Calculated properties

YAuO2 [P63/mmc] by DFT-r2SCAN -> lattice thermal conductivity along a at 300 K by the Boltzmann equation in r2SCAN 9.05 W/(m K), lattice thermal conductivity along b at 300 K by the Boltzmann equation in r2SCAN 9.05 W/(m K), lattice thermal conductivity along c at 300 K by the Boltzmann equation in r2SCAN 8.93 W/(m K), free path beyond which half of the heat is carried at 300 K by the Boltzmann equation in r2SCAN 28.4 nm, mean lattice thermal conductivity with one isotope of each element at 300 K by the Boltzmann equation in r2SCAN 9.02 W/(m K), share of the heat-carrying phonons' scattering that is by four-phonon collisions at 300 K by the Boltzmann equation in r2SCAN 13.0 %